## Nb3MoAl2C2 (P3m1), (11-20) surface, 7.7 Å film
r2SCAN+SOC results
vacuum work function: 3.65 eV

## BaLa3Ag4 (P4/mmm)
r2SCAN+SOC results
density of states N(E) averaged over approximately EF ± 0.4 eV: 0.884 states/eV per atom

## LaIr2Ga2 (P4/nmm), (100) surface, 8.5 Å film
DFT (r2SCAN) results
average nearest-neighbor distance: 2.586 angstrom
height difference between the highest and lowest nuclei in the film: 6.849 angstrom
closest atom–atom distance: 2.447 angstrom

## ScTeI (Pmmn, orthorhombic)
rVV10 results
mh* (harmonic average over directions): 0.331 m₀

## AlCo8(001) slab (I4/mmm, tetragonal), 7.0 Å thick film
DFT (r2SCAN) results
theoretical bandgap energy: 0.00 eV

## BiAgCa (Cmc21, orthorhombic)
hybrid DFT (HSE06) results
theoretical HOMO-LUMO gap: 0.121 eV

## VHfS2Se2 (Cm, monoclinic), two-dimensional crystal, 1L
r2SCAN+D3(BJ) results
remark: doubtful
vacuum work function: 5.99 eV

## Ta2O5 (Pmmn, orthorhombic), Cr atom occupying a Ta lattice site, dopant: Cr, 25%
evGW0@r2SCAN results
theoretical largest energy gap near the Fermi level: 2.827 eV
theoretical HOMO-LUMO gap: 2.827 eV
expt.: undoped Ta2O5 (phase not stated): band gap 4.2 eV (300 K)

## Cu6CaSb4 (P3, trigonal), neutral Cu vacancy defect (7-fold site), relative to the pure elements, supercell of 33 atoms
hybrid DFT (HSE06) results
remark: doubtful: it includes the strain energy of another functional's geometry
formation energy E_f: 0.04 eV

## Tl3BS3 (P21/m), Br substituting for S (site 2 of 2), 1 in 12
rVV10 results
remark: doubtful
substitutional energy: 0.54 eV

## MnNaRb2F6, thin (100)-oriented layer, thickness of about 12 Å, with substitution of the outermost F by H
DFT (r2SCAN) results
conduction band minimum below the vacuum level: 4.02 eV

## NbTl2CsTe4(100) slab (I-42m, tetragonal), 8.2 Å thick film
optB88-vdW results
remark: doubtful: it includes the strain energy of another functional's geometry
γ_surf: 0.27 J m-2

## NiBaO3 (P63mc, hexagonal), Si atom occupying a Ni lattice site, 1/6 substitution
DFT (PBEsol) results
unit-cell parameter a: 5.594 angstrom
unit-cell parameter c: 4.768 angstrom
average of the 6 shortest interatomic distances from the doping site: 1.796 angstrom
ΔV/V (per-atom volumes): -0.251 %

## NiNbSi(100) slab (P4/nmm, tetragonal), 5.3 Å thick film
hybrid DFT (HSE06) results
theoretical bandgap energy: 0.00 eV

## Co2La (Fd-3m, cubic), Ni atom occupying a Co lattice site, 1/16 substitution
DFT (PBEsol) results
unit-cell parameter a: 7.139 angstrom
average of the 6 shortest interatomic distances from the doping site: 2.537 angstrom
ΔV/V (per-atom volumes): -0.166 %

## InPS2Se2 (C2), (100) surface, 5.9 Å film
HSE12s results
conduction band minimum below the vacuum level: 4.38 eV

## NiLaSrO4(100) slab (I4mm, tetragonal), 5.7 Å thick film
HSE12 results
magnetic moment per atom: 0.14 μB per atom

## FeTlBr4(001) slab (Pnna, orthorhombic), 5.1 Å thick film
DFT (r2SCAN) results
remark: not the ground state
conduction band minimum below the vacuum level: 5.23 eV

## Pt3Cr (I4/mmm, tetragonal), neutral interstitial O, periodic cell with 32 atoms
hybrid DFT (HSE06) results
density of states N(E) averaged over approximately EF ± 0.4 eV: 0.630 states/eV per atom
spin polarization near the Fermi level: 0.64 %
net μ_spin per cell: 0.743 μ_B
maximum local spin moment: 3.277 μ_B

## Co4Pd (R-3m), (10-11) surface, 8.8 Å film
SevenNet-l3i5 (machine-learned potential) results
γ_surf: 1.93 J m-2

## HfBa2OS3(010) slab (Immm, orthorhombic), 5.0 Å thick film
hybrid DFT (HSE06) results
IP: 5.29 eV

## BaGa5 (P6/mmm), (10-10) surface, 7.9 Å film
DFT (r2SCAN) results
γ_surf: 0.53 J m-2

## MgCd3Zn2O6 (R3)
hybrid DFT (HSE06) results
theoretical largest energy gap near the Fermi level: 1.815 eV
theoretical HOMO-LUMO gap: 1.815 eV

## LaRu2Si2N (I4/mmm), Ge substituting for Si, 5.56% Ge
HISS results
density of states N(E) averaged over approximately EF ± 0.4 eV: 0.155 states/eV per atom